Calculated properties

formula; symmetry; theory; lattice constant a [Å]; lattice constant b [Å]; lattice constant c [Å]; density [g/cm³]; mean distance to the nearest neighbour [Å]; β of the conventional cell [°]
Ca3Au9Sn2; C2/m; DFT (r2SCAN); 14.12; 10.56; 4.290; 11.61; 2.855; 107.7